* Sr3Cu2Zn2As4 in #164: r²SCAN+rVV10+SOC density of states within about 0.4 eV of the Fermi energy 0.051 states/eV per atom